r²SCAN gives Ag2RuF6 (C2/m) a hole mass (along b) of 5.5 m_e, a hole mass (at 14° from [101]) of 7.3 m_e and a hole mass (at 5° from [10−1]) of 20 m_e.